Within r2SCAN+rVV10, the reaction HfCl4 → HfCl3* + Cl* at a full inhibitor layer of butanethiol (bound by BuSH → C4H9S* + ½ H2; 5.7 per nm²) on bare Ru(0001) surface (1.57 nm² cell) (remark: not checked against measurements; the inhibitors move aside, over an unknown barrier; the top may be a constrained point on the way into the layer) is found to have a transition-state energy (relative to the separated reactants) of 1.57 eV and a shift of the transition-state energy by the inhibitor (inhibited less uninhibited surface, each at its best site) of 4.39 eV.
Within optB88-vdW//r2SCAN+rVV10, the reaction Ru(dmbd)(CO)3 → Ru(dmbd)(CO)2* + CO (Ru(dmbd)(CO)3 = tricarbonyl(2,3-dimethylbutadiene)ruthenium) at a full inhibitor layer of butanal (bound by butanal → C4H8O*; 0.9 per nm²) on non-crystalline Si3N4 with 4.3 surface NH2 and 4.3 surface NH per square nanometer (1.16 nm² cell) (remark: not checked against measurements; from a constrained structure, not a true saddle; its edge-sharing tetrahedra may be unusually reactive; one patch of a glass that a learned potential made; the constraint may raise the top; the slab has a lower form; the true top may be higher) is found to have a transition-state energy (relative to the separated reactants) of 0.91 eV, an activation barrier (from the adsorbed state) of 1.89 eV and a shift of the transition-state energy by the inhibitor (inhibited less uninhibited surface, each at its best site) of 0.15 eV.
Within RPBE//r2SCAN+rVV10, the reaction O-H* + BCl3 → O-BCl2* + HCl (first ligand exchange) on α-cristobalite SiO2(101) with 4.9 single silanols per nm² (1.63 nm² cell) (remark: r2SCAN+rVV10 missed its lab check on barriers; a lower path may exist; other bonds change too) is found to have a transition-state energy (relative to the separated reactants) of 0.71 eV and a reverse barrier (from the adsorbed products) of 1.00 eV.
Within ωB97M-V//r2SCAN+rVV10, the reaction HfCp2Me2 → Hf(C5H5)2Me* + Me* (HfCp2Me2 = bis(cyclopentadienyl)dimethylhafnium) on amorphous Al2O3 with 7.2 OH per nm² (1.11 nm² cell) (remark: r2SCAN+rVV10 missed its lab check on barriers; one patch of a glass that a learned potential made; other bonds change too; the slab has a lower form) is found to have a transition-state energy (relative to the separated reactants) of 0.11 eV.
The reaction O-H* + MoO2Cl2 → O-MoO2Cl* + HCl at a full inhibitor layer of trimethoxy(propyl)silane (bound by Si(nPr)(OMe)3 + H* → SiC5H13O2* + CH4O; 2.5 per nm²), less one molecule per cell, on amorphous HfO2 film surface with an areal OH density of 6.7/nm² (1.19 nm² cell) was studied in ωB97M-V//r2SCAN+rVV10 (remark: not checked against measurements; an unconfirmed saddle; one patch of a glass that a learned potential made), where its transition-state energy (relative to the separated reactants) equals -0.53 eV, its activation barrier (from the adsorbed state) equals 0.99 eV and its shift of the transition-state energy by the inhibitor (inhibited less uninhibited surface, each at its best site) equals 0.56 eV.
Within rev-vdW-DF2//r2SCAN+rVV10, the reaction Hf(NMe2)4 → C8H23HfN4* + H* (by C-H scission; Hf(NMe2)4 = tetrakis(dimethylamido)hafnium) at a full inhibitor layer of 1,2-ethanedithiol (bound by ethanedithiol → C2H4* + 2 S* + H2; 2.0 per nm²) on bare W(110) surface (1.48 nm² cell) (remark: not checked against measurements; the inhibitors move aside, over an unknown barrier) is found to have a transition-state energy (relative to the separated reactants) of -0.48 eV, an activation barrier (from the adsorbed state) of 0.37 eV, a shift of the transition-state energy by the inhibitor (inhibited less uninhibited surface, each at its best site) of 2.56 eV and a reaction energy (from the separated reactants to the adsorbed products) of -1.00 eV.
The reaction Hf(NEtMe)4 → Hf(NEtMe)3* + NEtMe* (Hf(NEtMe)4 = tetrakis(ethylmethylamido)hafnium) at a full inhibitor layer of butanethiol (bound by BuSH → C4H9S* + ½ H2; 6.1 per nm²) on bare Cu(111) surface (1.48 nm² cell) was studied in optB88-vdW//r2SCAN+rVV10 (remark: not checked against measurements; a higher saddle may lie on the way; a surface atom is drawn up, over an unknown barrier; from a constrained structure, not a true saddle; includes a rearrangement of the surface; the top may be a constrained point on the way into the layer), where its transition-state energy (relative to the separated reactants) equals 1.56 eV and its shift of the transition-state energy by the inhibitor (inhibited less uninhibited surface, each at its best site) equals 2.66 eV.
The reaction [C5H7O2]* + Mo(NMe2)4 → NMe2* + [C5H7O2]Mo(NMe2)3* (Mo(NMe2)4 = tetrakis(dimethylamido)molybdenum) at a full inhibitor layer of acetylacetone (enol) (bound by Hacac → C5H7O2* + ½ H2; 3.3 per nm²), less one molecule per cell, on bare Mo(110) surface (1.54 nm² cell) was studied in optB88-vdW//r2SCAN+rVV10 (remark: not checked against measurements; an unconfirmed saddle; the reference layer relaxed to a lower form), where its transition-state energy (relative to the separated reactants) equals 2.50 eV and its activation barrier (from the adsorbed state) equals 3.63 eV.
Within optB88-vdW//r2SCAN+rVV10, the reaction RuO4 → RuO3* + O* at a full inhibitor layer of acetylacetone (enol) (bound by Hacac → C5H7O2* + ½ H2; 3.4 per nm²) on bare (100) face of TiN (1.78 nm² cell) (remark: not checked against measurements; from a constrained structure, not a true saddle; the top may be a constrained point on the way into the layer) is found to have a transition-state energy (relative to the separated reactants) of -0.53 eV and a shift of the transition-state energy by the inhibitor (inhibited less uninhibited surface, each at its best site) of 5.54 eV.
Within rev-vdW-DF2//r2SCAN+rVV10, the reaction Mo(C6H6)2 → C12H11Mo* + H* (by C-H scission) on bare C54-TiSi2(001) slab (1.57 nm² cell) (remark: r2SCAN+rVV10 missed its lab check on barriers; a structure isn't fully relaxed; the saddle may be that of another motion; the slab has a lower form) is found to have a transition-state energy (relative to the separated reactants) of 0.59 eV.